First-principles data

Compound  Symmetry  Theory  Result  observed
BiN2F3  P21/m, #11  r2SCAN+rVV10  electron effective mass perpendicular to the bc plane 1.3 m_e; effective electron mass in the c direction 1.8 m_e; electron mass parallel to the b-axis 3.4 m_e  -
BaAuInSn2  I4mm, #107  r²SCAN  bulk modulus 55 GPa  -
Ni3P (trinickel phosphide)  Pnma, #62  r²SCAN  Bader volume averaged over Ni sites 10.5 Å^3; Bader volume averaged over P sites 12.0 Å^3  -
Ba2HIO6  Cm, #8  r2SCAN shifted to the HSE06 gap  589 nm refractive index along an indicatrix axis inclined at 8° to a 1.83; refractive index n along [010] at λ = 589 nm 1.85; refractive index at 589 nm nearly normal to the ab plane 1.86  -
Tl2BiFeO6  C2/c, #15  r2SCAN+U  calculated bandgap energy 1.59 eV  -
MgGa2S4  I-42m  r²SCAN  VB1–VB2 splitting 0.00 eV  -
LiTl2MgCl5  Cmc21, #36  r2SCAN+rVV10  minimum Li–Cl interatomic distance 2.28 Å; minimum Mg–Cl interatomic distance 2.46 Å; minimum Tl–Cl interatomic distance 3.05 Å  -
Rb2ZnSbH  P21/m, #11  r²SCAN  r2SCAN band gap without spin-orbit coupling 1.91 eV  -
ZrNi5Si  P4/mmm, #123  r²SCAN  abs. cross section per particle volume (small sphere in water, 400–700 nm) 11 μm²/μm³; abs. cross section per particle volume (small sphere in water, 700–1350 nm) 2.5 μm²/μm³  -
LaPdCd  P-62m  r²SCAN  electron occupation of the 4d subshell per cadmium atom 9.9; occupied Cd 4d band center relative to the Fermi level -8.98 eV  -
Li2CuHgCl6  P1, #1  r²SCAN  effective mass of electrons 17.00 m_e  -
Rb3P11  Pbcn, #60  r2SCAN+rVV10  effective hole mass along the crystallographic c axis 7.3 m_e; a-axis hole mass mh,a 12 m_e; hole effective mass along [010] 14 m_e  -
K2Cu3ZrF12  C2  r2SCAN+U  magnetic moment per atom 0.00 μB/atom  -
Sc2Co12B7  P-6, #174  r²SCAN  electron occupation of the 3d subshell per scandium atom 1.9; occupied Sc 3d band center relative to the Fermi level -2.72 eV; electron occupation of the 3d subshell per cobalt atom 7.8; occupied Co 3d band center relative to the Fermi level -2.09 eV; electron occupation of the 2p subshell per boron atom 2.7; occupied B 2p band center relative to the Fermi level -4.06 eV  -
TeO2  P-1  r2SCAN+rVV10  bulk modulus 37 GPa  TeO2 (paratellurite, P41212): bulk modulus = 45 GPa (298 K, adiabatic)
Ca2Ir5B4  Fmmm  r²SCAN  (ρλ)_max (worst transport axis) 24.2 ×10⁻¹⁶ Ω m²  -